DFT results

Calculations on Li₂AgF₆ [C2/m] with r²SCAN yield a net spin moment of 0.00 μB per atom.
Calculations on Co₃Sn₃As₄ [P2₁/c] with r²SCAN+rVV10 yield a mean atomic volume of 18.1 Å^3/atom.
Calculations on Ca3Ti2VN6 [P21/m] with r²SCAN yield a modulus of rigidity (G) of 62 GPa and an E-modulus of 161 GPa.
With r²SCAN+rVV10, we obtain for cubic silver phosphate a net spin moment of 0.00 μB per atom.
Calculations on LaCuO3 [Pm-3m] with r²SCAN+U, by a search for non-collinear orders yield a M_tot (noncollinear) of 0.00 μB per formula unit.
With r²SCAN, we obtain for La₂AlN₃ [Pnma] a mass density of 6.37 g/cm3 and a cohesive energy per atom of 5.81 eV per atom.
Calculations on Co₂MnO₅(OH) [Cm] with r²SCAN (remark: the magnetic order is undecided) yield a max. atomic moment of 2.46 μ_B, a magnetisation μ0M of 0.28 T and a ferromagnetic stabilization energy relative to the lowest competing magnetic order of 1 meV per magnetic atom.
Calculations on Cr₂Ru₃Al [P3̄m1] with r²SCAN yield a net spin moment of 0.00 μB per atom.
Calculations on Mn₅Ir₂Ga [P4̄m2] with r²SCAN yield a net spin moment of 0.53 μB per atom.
With derived from the RPA on the spins' coupling (on r²SCAN+U's orbitals), we obtain for Fe₃O₂F₅ [P2₁/c] a RPA stabilization energy of the lowest antiferro- or ferrimagnetic order over FM of 168 meV per magnetic atom.
With r²SCAN, we obtain for Cu2HfO5 [C2/m] a mean atomic volume of 11.8 Å^3/atom.
Calculations on manganese(II) phosphide [P3̄m1] with r²SCAN yield a bulk modulus of 62 GPa.
Calculations on Ca3Ga3As4 [C2/m] with r²SCAN yield an enthalpy of formation of -0.89 eV per atom.
Calculations on Ba₃LaMo₃O₁₂ [P1̄] with r²SCAN+U yield a mass density of 6.49 g/cm3 and an E_hull (compound itself excluded from the hull) of 27 meV atom⁻¹.
With r²SCAN, we obtain for MgNi₃O₆ [Cmmm] an enthalpy of formation of -1.39 eV per atom.
Calculations on a (010) slab of Sr₃Ca₅Mn₈O₂₄ [Pm] with r²SCAN (remark: may be polar) yield a surface formation energy of 1.31 J m⁻².
Calculations on BaScF [P4mm] with r²SCAN yield a mean atomic volume of 30.3 Å^3/atom.
With r²SCAN, we obtain for LiAgSn₂F₁₀·2H₂O [P1] a mass density of 4.06 g/cm3, an E_hull (compound itself excluded from the hull) of 17 meV atom⁻¹ and a cohesive energy per atom of 3.85 eV per atom.
Calculations on the (10-12) surface of FeCo3Ni3B3 [P63mc] with r²SCAN yield a surface formation energy of 2.48 J m⁻².
Calculations on SrY₂NiO₅ [P2₁/c] with PET-OMat, harmonic, on a structure that the potential relaxed and DFT didn't yield a MLIP-predicted lowest ω_opt(Γ) (< 0 if imaginary) of 50 cm^-1, an ω_max(Γ) (MLIP, no LO-TO splitting) of 604 cm^-1, a lowest phonon frequency at cell-doubling wavevectors from a machine-learning potential (negative if imaginary) of 36 cm^-1, a MLIP minimum phonon frequency ω_min (negative if imaginary, otherwise 0) of 0 cm^-1, a maximum phonon frequency (machine-learning potential) of 622 cm^-1 and a mean phonon frequency ⟨ω⟩ (MLIP) of 282 cm^-1.
Calculations on Pt₂ZrSe₄ [P3̄m1] with r²SCAN+rVV10 yield a calculated energy gap of 0.00 eV.
Calculations on K21Sm5Th3Sb16 [R3] with HSE (remark: 4f levels left out) yield a calculated energy gap of 1.76 eV.
With r²SCAN, we obtain for a (111) slab of germanium dioxide [Pa3̄] a VBM depth below vacuum of 7.65 eV.
Calculations on LaNiAl₃ [I4mm] with r²SCAN yield a net spin moment of 0.00 μB per atom.
Calculations on In2WN4 [Pmn21] (no spin) with r²SCAN yield an enthalpy of formation of -0.15 eV per atom.
With r²SCAN+rVV10, we obtain for AgGaSn₇ [P4̄3m] a net spin moment of 0.00 μB per atom.
With r²SCAN+DMFT at 600 K with a fixed double counting, we obtain for FePd₆Au [P4/mmm] a magnetic-ion character at the poorer band edge in DMFT, set to 0 if gapless or if a wide band determines the gap of 0.00 % and a mean persistent Fe moment (DMFT) of 3.20 μ_B.
Calculations on Zr3WN6 [Ia-3] with r²SCANh yield an enthalpy of formation of -1.39 eV per atom.
With r²SCAN+U, we obtain for BeMnF₆ [Cc] (species: F2, start: crystal) a mass of F₂ liberated in step 1 per unit mass of starting material of 10.7 %.
Calculations on BiGeRuO₇ [Cmc2₁] with r²SCAN+rVV10 yield a mean atomic volume of 13.2 Å^3/atom.
With r²SCAN, we obtain for Li₂Co₂Rh₂Ga₅ [R3̄m] an enthalpy of formation of -0.43 eV per atom.
Calculations on Fe₂Pt₃Si [C2/m] with r²SCAN yield a mean atomic volume of 14.0 Å^3/atom.